DFT results

intermediate in the aqueous cleavage of the Si-O bond of Si(C3H7)(OH)2-OSiH3 (a cluster model of a low-k film or a silane's monolayer) by water (helped by H3PO4), 3 further explicit waters, etchant at 1 mol/L, associative path; at this point: adduct by B3LYP-D4/C-PCM => internuclear distance of the scissile Si–O bond to the leaving group 1.726 angstrom